{"compound": "amorphous Al2O3 surface with an OH density of 7.2 nm⁻²", "system": "reaction [C6H6N]* + Mo(C6H6)2 → [C6H6N]Mo(C6H6)* + C6H6 at a full inhibitor layer of aniline (bound by aniline + OH* → C6H6N* + H2O; 4.5 per nm²), A = 1.11 nm² per cell", "method": "rev-vdW-DF2//r2SCAN+rVV10", "remark": "not checked against measurements; a higher saddle may lie on the way; from a constrained structure, not a true saddle; one patch of a glass that a learned potential made; the slab has a lower form", "E_TS − E_IS, with the adsorbed state as initial state (IS) [eV]": 5.59}